Simulation summary

CCSD(T)//ωB97X-D3(BJ) predicts that the gas-phase ion-pair formation e⁻ + TiCpMe → TiMe⁺ + Cp⁻ + e⁻ (remark: not checked against measurements) has a 0 K thermochemical threshold energy of 9.23 eV.
HSE06//r2SCAN+rVV10 predicts that the surface obtained from bare a-HfO2 by exchanging 5.0 O per nm² for 2 Br apiece (lateral cell area of 1.20 nm²) (remark: a rebuilt layer, which a real surface needn't reach; one patch of a glass that a learned potential made) has an E_vac(modified) − E_vac(unmodified), each relative to the potential deep in the slab of 1.14 eV.
optB88-vdW//rev-vdW-DF2 predicts that loss of one H atom from adsorbed H2O to the surface, forming OH* and H*, on Si-terminated Mo3Si(110) (remark: not checked against measurements) has a ΔE_rxn (species adsorbed separately) of -0.28 eV.
transition-state theory on rev-vdW-DF2//r2SCAN+rVV10 gives HfCl4 adsorbed on a full inhibitor layer of butanethiol (bound by BuSH + OH* → C4H9S* + H2O; 5.7 per nm²), less one molecule per cell, on native oxide of Co metal (wurtzite CoO(0001) model, 5.7 bridging OH groups per nm²) (lateral cell area 1.40 nm², under 10 Pa of gas) (remark: not checked against measurements; this method nearly closes the oxide's gap; with estimated vibrations) a log10(θ) at adsorption-desorption equilibrium for the intact molecule, 250 °C, reactions ignored of -7.9.
r2SCAN+rVV10//rev-vdW-DF2 gives the reaction PtF6(g) + 5/2 SiH2Cl2(g) → PtSi(s) + 3/2 SiF4(g) + 5 HCl(g) (remark: this method missed its lab check, putting depositions too far uphill) a reaction energy (electronic) of -14.47 eV, a thermodynamic driving force as ΔG of reaction at 200 °C, each gas at 1 bar of -16.15 eV, a thermodynamic driving force as ΔG of reaction at 300 °C, each gas at 1 bar of -16.49 eV and a thermodynamic driving force as ΔG of reaction at 400 °C, each gas at 1 bar of -16.82 eV.
ωB97M-V//ωB97X-D3(BJ) gives gaseous MeN=CH2 (name: N-methylmethanimine) a N 2p contribution to the orbital from which the electron is removed in vertical ionisation of 65 %, a H 1s contribution to the orbital from which the electron is removed in vertical ionisation of 18 %, a N 2s contribution to the orbital from which the electron is removed in vertical ionisation of 9 %, a C 2p contribution to the orbital from which the electron is removed in vertical ionisation of 6 % and a root-mean-square (RMS) radius of the orbital from which the electron is removed in vertical ionization of 1.4 angstrom.
r2SCAN-D4//ωB97X-D3(BJ) gives the gas-phase dissociative ionization e⁻ + C6H5Cl → Ph⁺ + Cl + 2 e⁻ (parent molecule: chlorobenzene) a 0 K thermochemical threshold energy of 12.26 eV.
PBEsol + a Boltzmann size-effect model gives Ru2B3 (P63/mmc) (Fuchs–Sondheimer p = 0, no grain-boundary scattering, averaged over orientations) (remark: not checked against measurements; its bulk resistivity comes from a calculation that missed its lab check) a square-wire resistivity at 295 K and 5 nm linewidth of 37.8 μΩ·cm, a square-wire resistivity at 295 K and 10 nm linewidth of 21.7 μΩ·cm, a square-wire resistivity at 295 K and 20 nm linewidth of 13.5 μΩ·cm and a square-wire resistivity at 295 K and 50 nm linewidth of 8.54 μΩ·cm.